With RPBE on rescaled PBEsol geometries, we obtain for the step along [010] on the (100) surface of Pt in Fm-3m (unreconstructed, one layer high, from the vicinal (501) surface with terraces 9.8 Å wide) (remark: such dipoles came out smaller than the few measured ones) a dipole moment per step-edge period μ_step (positive for a work function decrease) of 0.165 D.
Calculations on outward diffusion of Cl at the Al-terminated Al3Ti(110) surface (1.4 Cl atoms/nm², from its most stable site 2.15 to 5 Å deep to that on the surface) with r2SCAN+rVV10 on rescaled rev-vdW-DF2 geometries (remark: not checked against measurements; metastable, as a structure with a displaced host atom lies over 1 eV lower; the saddle leads to a state with a displaced host atom; not the effective barrier, as the route passes a lower minimum that would trap the atom) yield an energy of the saddle point relative to the starting site, without zero-point energy of 0.05 eV.